1. Ga2CuRh3 in P-3m1: DFT (r2SCAN) (remark: without LO-TO splitting) top zone-centre optical mode 243 cm⁻¹
2. La2MgSiO6 in R-3: DFT-PBEsol (remark: without LO-TO splitting) top zone-centre optical mode 756 cm⁻¹
3. GdKTe2 in R-3m: DFT (r2SCAN) (remark: without LO-TO splitting) top zone-centre optical mode 147 cm⁻¹
4. rutile VO2, at a pressure of 2.5 GPa: DFT-PBEsol (remark: without LO-TO splitting) top zone-centre optical mode 710 cm⁻¹; vs experimental value: VO2 (low-temperature phase, P21/c) at ambient pressure: highest zone-centre phonon = 710 cm⁻¹ (infrared-active, E perpendicular to a_m, infrared spectroscopy)